Within DFT (r2SCAN), an O atom (bonded to 1 Ga and 2 Zn; to 1 In, 1 Ga and 1 Zn without the defect; 2.35 Å from the defect) at an O vacancy (charge +2; the missing O was bonded to 2 In and 2 Zn; nearest metals Zn at 1.9 Å, Zn at 2.3 Å, In at 2.3 Å, In at 3.0 Å and Zn at 3.3 Å) in amorphous InGaZnO4 of low density (4.75 g/cm³) (remark: such values missed their lab check; a learned potential made the glass; the structure isn't a minimum in HSE06; includes a lasting rearrangement of the glass) is found to have a nuclear quadrupole coupling constant C_Q of ¹⁷O of 3.44 MHz and an EFG tensor asymmetry of 0.62.
Within DFT (r2SCAN), an O atom (bonded to 2 In and 1 Ga at 1.88 to 2.15 Å) (the higher in coupling of 2 such) in amorphous 3:1:1 indium-gallium-zinc oxide (no defects, quench #4) (remark: such values missed their lab check; a learned potential made the glass) is found to have a nuclear quadrupole coupling constant C_Q of ¹⁷O of 3.32 MHz and an EFG tensor asymmetry of 0.62.
An O atom (bonded to 1 In, 1 Ga and 1 Zn; 3.49 Å from the defect) at interstitial H (charge -1; as a hydroxyl; nearest metals Ga at 2.5 Å, Ga at 2.6 Å, Zn at 2.6 Å, In at 2.8 Å and Ga at 2.8 Å) in amorphous 1:2:1 indium-gallium-zinc oxide was studied in HSE06 on r2SCAN geometries (remark: such values missed their lab check; a learned potential made the glass; it may ionize in a larger cell; metals trap two of the electrons, and in HSE06 such forms are almost never as stable as charge +1), where its nuclear quadrupole coupling constant C_Q of ¹⁷O equals 5.52 MHz.